DFT results

Crystal & Symmetry & Theory & Remark & Formation energy per atom [eV per atom] \\
\hline
Y$_{2}$RhSn & P2$_{1}$/m & r²SCAN+SOC & doubtful: it includes the strain energy of another functional's geometry & -0.88 \\